Computed values

Calculations on monoclinic Cd2Zn2Se3Te (space group C2, #5) (+1% biaxial strain in the (001) plane) with r2SCAN meta-GGA yield a computed minimum direct energy gap of 1.194 eV.